Calculated properties

[DD-RSH-CAM] ScAl₇N₈ (Cm), interstitial Ti (Tiᵢ), chemically ordered alloy: shortest Ti–N bond length, q = +4 = 1.83 angstrom, shortest Ti–N bond length, q = +3 = 1.90 angstrom, shortest Ti–N bond length, q = +2 = 2.10 angstrom, shortest Ti–N bond length, q = +1 = 2.21 angstrom, shortest Ti–N bond length, q = 0 = 2.18 angstrom, shortest Ti–N bond length, q = -3 = 2.00 angstrom
[HSE06] tantalum(V) nitride (Cmcm), substitutional Ti on the Ta site (TiTa), Wyckoff position 4c, coordinated by 6 N at an average distance of 2.08 Å: shortest Ti–N bond length, q = +3 = 2.01 angstrom, off-center distance of the Ti dopant, charge state +3 = 0.20 angstrom